| formula | symmetry | case | functional | remark | result |
|---|---|---|---|---|---|
| VW2Si6 | C222 | (001) surface, 12.9 Å film | HSE06 hybrid DFT | doubtful: it includes the strain energy of another functional's geometry | surface energy σ 2.37 J/m2 |
| Ag | - | Lu_Ag defect, 1 in 27 | r2SCAN meta-GGA | - | cell parameter a 4.127 Å; mean dopant–neighbour distance over the 12 closest atoms 2.945 Å; relative change in mean atomic volume 1.791 % |
| Co4Ni3(100) slab | Immm | 6.1 Å film | vdW-DF2 | - | DOS within ~0.2 eV of EF 1.164 states/eV per atom; spin polarisation near the Fermi level -69.95 %; highest spin moment of any atom 1.809 Bohr magnetons |
| Zr2Ag4Zn3 | Fmmm | - | r2SCAN meta-GGA | - | cell parameter a 5.011 Å; b-axis length 8.991 Å; unit-cell parameter c 13.51 Å; ρ 8.837 g cm⁻³; mean nearest-neighbour (NN) spacing 2.679 Å; shortest interatomic distance 2.506 Å |
| PtS | P42/m | Lu_Pt defect (site 1 of 3), 1 in 16 | DFT-LDA | doubtful: it includes the strain energy of another functional's geometry | substitutional energy -2.57 eV |
| SnGe8Si3 | C2 | - | r²SCAN+rVV10 | - | theoretical width of the largest electronic gap close to EF 0.433 eV; theoretical electronic gap between occupied and empty levels 0.433 eV |
| Cs2BaI4 | C2/m | - | DFT (PBEsol) | without LO-TO splitting | highest-frequency Γ mode without LO–TO splitting 106 cm^-1 |
| Ir2AgPt3Ni2Al8 | Amm2 | - | r2SCAN meta-GGA | - | ΔHf -0.78 eV atom⁻¹ |
| La6RhCo2 | P-31m | - | DFT (PBEsol) | - | mean atomic volume 29.9 Å³/atom |
| Cs2KRhCl6 | Fm-3m | - | SG4 | doubtful: it includes the strain energy of another functional's geometry | ΔHf -1.43 eV atom⁻¹ |
| WRh3 | Pm-3m | - | r2SCAN meta-GGA | - | cell parameter a 3.833 Å; ρ 14.52 g cm⁻³; mean nearest-neighbour (NN) spacing 2.711 Å; shortest interatomic distance 2.711 Å |
| Ti2ZnAl | P4/mmm | neutral C interstitial, 32-atom cell | r2SCAN meta-GGA | - | maximum host-atom displacement 0.066 Å |
| ZrTi6SnSi3 | R3m | - | r2SCAN meta-GGA | - | DOS within ~0.4 eV of EF 0.832 states/eV per atom; formation energy referenced to the R-3m phases of ZrTi6Sn4 and ZrTi6Si4 -6.828 meV per atom |
| Hf4SSe5Te2 | P3m1 | Te_Se^{×} defect (site 2 of 5), 36-atom cell, from the pure elements | r²SCAN+D3(BJ) | - | ΔEf 0.98 eV |
| SrAgAuSnS4 | C2 | - | HSE06 hybrid DFT | - | theoretical band gap Eg 1.60 eV |
| PdSn(11-20) slab | P63/mmc | 4.1 Å film | DFT (PBEsol) | doubtful | DOS within ~0.2 eV of EF 0.649 states/eV per atom |
| Mg3LaY2Ir3 | Amm2 | - | PET-OMat-S (machine-learned potential) | - | lowest q = 0 optical phonon frequency ν_opt (minus sign if imaginary) 71.19 cm^-1 |
| SrCaRu2Pb4O12 | P-1 | - | SevenNet-l3i5 (machine-learned potential) | - | Voigt–Reuss–Hill shear modulus 32.07 GPa; aggregate Young's modulus Y (VRH) 85.15 GPa; maximum phonon frequency at Γ (simulation cell) 596.1 cm^-1; formation energy referenced to the P21/c phases of SrRuPb2O6 and CaRuPb2O6 5.368 meV per atom; Hill-averaged Poisson ratio 0.328; longitudinal acoustic velocity (polycrystalline average) 4.072 km/s |
| Y4SiSbTe2 | P2/m | Si_i^{×} defect, 32-atom cell | HSE06 hybrid DFT | - | DOS within ~0.4 eV of EF 0.276 states/eV per atom |
| V4Al5(001) slab | I4/mmm | 5.3 Å film | HSE06 hybrid DFT | - | DOS within ~0.2 eV of EF 0.717 states/eV per atom |
| InGa4P2Sb3 | R3m | V_Ga^{×} defect (site 1 of 4), 30-atom cell, from the pure elements | BLYP | doubtful: it includes the strain energy of another functional's geometry | ΔEf 0.75 eV |
| RbKAuSb | Ama2 | K_Au^{×} defect, 32-atom cell, from the pure elements | r2SCAN meta-GGA | - | ΔEf 1.00 eV |
| SrAu4Sn | F-43m | - | r2SCAN meta-GGA | - | cell parameter a 8.023 Å |
| GeS2 | I-42d | C_Ge defect, 1 in 10 | SOGGA | doubtful: it includes the strain energy of another functional's geometry | substitutional energy 2.68 eV |